{"compound": "the reaction SiH2Cl2* → SiHCl2* + H* on Rh(211)", "method": "rev-vdW-DF2", "remark": "this method missed its lab check; it probably has a faster way to split; the saddle is mainly another motion than the bond's breaking; further bonds break past the saddle", "activation barrier from the adsorbed reactant [eV]": 0.09, "energy of the transition state relative to the gas-phase reactant [eV]": -0.80}
{"compound": "surface reaction SiH2F_ads → SiH2_ads + F_ads on single-crystal Mo(111)", "method": "rev-vdW-DF2", "remark": "this method missed its lab check", "activation barrier from the adsorbed reactant [eV]": 0.41}